hexagonal B2Ir3Sr [P6/mmm] | DFT-PBEsol | mean atomic volume: 13 Å³ per atom
orthorhombic AlMg3 [Fmmm] | DFT-r2SCAN | mean atomic volume: 21 Å³ per atom
ReVS3Se [P3m1] | SCAN+rVV10 | mean atomic volume: 18 Å³ per atom
tetragonal AuPt [P4/mmm], 1/1 superlattice | DFT-PBEsol | mean atomic volume: 16 Å³ per atom
tetragonal ordered BeS0.5Se0.5 [P-4m2], 4 GPa | PET-OMat-S (machine-learned potential) | mean atomic volume: 15 Å³ per atom
ScZr4 [I4/m] | DFT-r2SCAN | mean atomic volume: 23 Å³ per atom
AuB [P-3m1] | DFT-r2SCAN | mean atomic volume: 13 Å³ per atom
BaCaAs2 [P-6m2], -2% uniaxial strain along [1-100] | DFT (LDA) | mean atomic volume: 29 Å³ per atom